Computed values

WMoO4 (tungsten molybdenum oxide) (Cm) was studied in PBE+D3(BJ), where its harmonic mean of the directional hole effective masses equals 0.479 m0, its G_VRH equals 57.95 GPa, its polycrystalline Young's modulus (Hill) equals 147.4 GPa and its ν (Hill average) equals 0.272.
Within r2SCAN+SOC, neutral Hf_Nb in HfNbCN (R3m) (periodic cell with 28 atoms) is found to have a N(E) within ~0.4 eV of EF of 0.277 states/eV per atom.
Within DFT-HSE06, an In2AlPSb2(0 1 0) slab (Imm2) (4.4 Å slab) is found to have a calculated E_gap of 1.29 eV.
Within DFT-PBEsol, Na2ThF6 (P-62m) is found to have a calculated widest gap in the density of states around EF of 6.668 eV and a calculated electronic gap between occupied and empty levels of 6.668 eV.
Within PET-OMAD-S (machine-learned potential), a (10-10)-oriented surface of WTiC2 (tungsten titanium carbide) (R-3m) (3.5 Å slab) is found to have a surface energy of 2.90 J/m2.
Within DFT-PBE, an AlB2-type magnesium diboride(11-20) slab (6.2 Å slab) is found to have a WF of 4.30 eV.
Within MS2, a (100) film of Ba4Sr (about 11 Å thick ({210} on the underlying cubic axes), with Cs for the outermost Ba) is found to have a WF of 2.05 eV.
Within r2SCAN+D3(BJ), a two-dimensional structure of CdTeMoO6 (P-421m) (layer count 2) is found to have a calculated E_gap of 3.48 eV. As measured, bulk CdTeMoO6 (tetragonal, P-421m) has a band gap of 3.59 eV.
Neutral Va_S in molybdenite (molybdenum(IV) sulfide) (P63/mmc) (biaxially strained by +0.75% in the (0001) plane, supercell of 24 atoms, molybdenum-rich) was studied in r2SCAN+rVV10, where its E_form equals 1.77 eV.
Y3In2N5 (yttrium indium nitride) (R-3m) was studied in DFT-PBE, where its atomic volume equals 14.0 Å³ per atom.
Within DFT-r2SCAN, Ni substituting for Co (site 6 of 7) in Ir3Co7 (P3m1) (14.3% Ni) is found to have a N(E) within ~0.4 eV of EF of 0.918 states/eV per atom, an electron spin polarization in an energy window around EF of -37.34 %, a net magnetic moment of the simulation cell (spin only) of 12.57 μ_B and a highest spin moment of any atom of 1.972 μ_B.
Ca4P2O (I4/mmm) was studied in DFT-HSE06, where its calculated lowest direct bandgap equals 2.309 eV.
The (100) surface of MoGe2 (Pnma) (6.3 Å film) was studied in DFT-PBEsol, where its surface energy equals 2.01 J/m2.
a Mo2AsP(0 1 0) slab (Pmc21) (19.2 Å slab) was studied in DFT (LDA) (remark: doubtful: it includes the strain energy of another functional's geometry), where its surface energy equals 2.62 J/m2.
a rhombohedral elemental bismuth(11-20) slab (R-3m) (6.8 Å slab) was studied in DFT (LDA), where its surface energy equals 0.58 J/m2. In experiments on Bi (phase not stated), the mean surface energy is 0.5 J/m² (513 K).
The (100) surface of CaFeCoAs2 (I-4m2) (3.9 Å film) was studied in PW91 (remark: doubtful), where its WF equals 4.58 eV.
lanthanum monosulphide (Immm) was studied in DFT-PBEsol, where its N(E) within ~0.4 eV of EF equals 0.520 states/eV per atom, its Drude plasma energy ħω_p averaged over directions equals 5.923 eV and its ρ × λ (directional average) equals 10.91 10⁻¹⁶ Ω m².
Mg2SnSiN4 (Pc) was studied in PET-MAD-S 1.6 (machine-learned potential), where its G_VRH equals 83.84 GPa, its polycrystalline Young's modulus (Hill) equals 211.6 GPa and its highest Γ-point phonon frequency of the simulation cell equals 841.8 1/cm.
Hf_Ta (next to 3 S and 4 Se) in PdTa2S4Se2 (Cm) (x_Hf = 25%) was studied in optB88-vdW (remark: doubtful), where its N(E) within ~0.4 eV of EF equals 0.229 states/eV per atom.
Neutral Va_Pd in IrPt2PdSi4 (iridium platinum palladium silicide) (Pm) (+2% biaxial strain in the (001) plane of the ordered structure, 32-atom supercell, referenced to the pure elements) was studied in PET-MAD-S 1.6 (machine-learned potential), where its E_form equals 2.27 eV.
Within DFT (LDA), YSc2InN4 (I-4m2) is found to have a calculated widest gap in the density of states around EF of 0.663 eV and a calculated electronic gap between occupied and empty levels of 0.663 eV.
Within DFT-PBE, neutral Va_Ge in Zr3Ag4Ge2 (zirconium silver germanide) (P31m) (27-atom cell, μi = μi(pure element)) is found to have an E_form of 2.68 eV.
Within DFT-PBEsol, a neutral Br interstitial in CsAlBr4 (Pnma) (24-atom cell) is found to have a net magnetic moment of the simulation cell (spin only) of 1 μ_B and a highest spin moment of any atom of 0.508 μ_B.
LiMnS2 (R-3m) was studied in MACE-MPA-0 (machine-learned potential) (remark: not the ground state), where its atomic volume equals 16.0 Å³ per atom.
Within DFT-PBE, Hg substituting for Ga (site 6 of 6) in Ga3PSb2 (P3m1) (16.7% Hg) is found to have a calculated electronic gap between occupied and empty levels of 0.000 eV.
Within vdW-DF-cx, SnSiC2 (P-4m2) is found to have a G_VRH of 118.1 GPa, a polycrystalline Young's modulus (Hill) of 284.8 GPa, a mixing energy relative to SiC and SnC in the F-43m structure of 98.78 meV per atom, a ν (Hill average) of 0.206, an aggregate compressional wave velocity VP of 7.711 km s⁻¹ and a vt (polycrystal) of 4.694 km s⁻¹.
a rhombohedral perovskite lanthanum cobaltate(11-20) slab (10.8 Å slab) was studied in DFT-r2SCAN, where its IP equals 5.24 eV.
A (11-20)-oriented surface of InGaAl2P4 (indium gallium aluminum phosphide) (P3m1) (5.9 Å slab) was studied in HSE06@PBE, where its EA equals 4.25 eV.
a MnP-type nickel monosilicide(1 0 0) slab (10.4 Å slab) was studied in DFT-PBE, where its average distance from each atom to its closest neighbor equals 2.283 Å, its slab thickness d between the centres of the outermost atoms equals 9.421 Å and its minimum nearest-neighbour distance equals 2.244 Å.
the Rh-Cu-Al compound RhCuAl2 (P4/mmm) was studied in PET-OMat-S (machine-learned potential), where its B0 equals 147 GPa.
Within DFT-PBEsol, NaSbTe2 (P3m1) is found to have a cell length a of 5.201 Å, a unit cell dimension c of 6.517 Å, a density ρ of 4.351 g/cc, an average distance from each atom to its closest neighbor of 2.878 Å and a minimum nearest-neighbour distance of 2.730 Å. Experimentally, NaSbTe2 (cubic, Fm-3m) has a density of 5.24 g/cm³ (calculated from lattice parameters; quenched, metastable).
a Ga2NP(11-20) slab (P3m1) (3.5 Å slab) was studied in DFT-r2SCAN, where its EA equals 3.10 eV.